compound & symmetry & system & method & remark & DOS within ~0.4 eV of E$_F$ [states/eV per atom] \\
\hline
Ti4NbCN4 & R-3m & P substituting for N (next to 6 Ti), 8.33% P & DFT (PBEsol) & - & 0.393 \\
orthorhombic La$_4$PtNi$_3$ & Pmm2, #25 & - & LDA (VWN) & - & 0.829 \\
LaCuO3 & R-3c & - & optB88-vdW & - & 0.244 \\
Hf4Nb2C3N3 & P2/m & neutral Hf vacancy (site 1 of 2), 24-atom cell & HSE06 hybrid DFT & - & 0.222 \\
cubic Ca$_2$AuAg & Fm$\bar{3}$m, #225 & - & WC & - & 0.626 \\
tetragonal Nb$_3$Si$_2$ & P4/mbm, #127 & Ir$_\text{Nb}$ center (6-fold site), 16.7% Ir & rSCAN & doubtful: the average over energy may be far from the value at the Fermi level itself, and can even change the other way & 0.584 \\
tetragonal Ca$_8$Sb$_5$Te & I$\bar{4}$, #82 & - & TM & - & 0.486 \\
monoclinic Sc$_6$BiSe$_3$ & P2$_1$/m, #11 & - & HSE06 hybrid DFT & - & 0.494 \\